IrB$_{3}$ [No. 187], 193Ir Mössbauer parameters by r2SCAN => quadrupole splitting ΔE$_{Q}$ of Ir 0.32 mm/s, principal EFG component V$_{zz}$ at the Ir site 2.09 ×10²¹ V/m², EFG asymmetry parameter η at the Ir site 0.00
GaZn$_{6}$Ir$_{2}$ [No. 12], 193Ir Mössbauer parameters by r2SCAN => quadrupole splitting ΔE$_{Q}$ of Ir -1.81 mm/s, principal EFG component V$_{zz}$ at the Ir site -10.9 ×10²¹ V/m², EFG asymmetry parameter η at the Ir site 0.69
SnIrNi$_{4}$ [No. 12], 193Ir Mössbauer parameters by r2SCAN => quadrupole splitting ΔE$_{Q}$ of Ir 0.50 mm/s, principal EFG component V$_{zz}$ at the Ir site 2.96 ×10²¹ V/m², EFG asymmetry parameter η at the Ir site 0.74
Zn$_{3}$PtIrRhY$_{3}$ [No. 174], 193Ir Mössbauer parameters by r2SCAN => quadrupole splitting ΔE$_{Q}$ of Ir 4.15 mm/s, principal EFG component V$_{zz}$ at the Ir site 26.9 ×10²¹ V/m², EFG asymmetry parameter η at the Ir site 0.00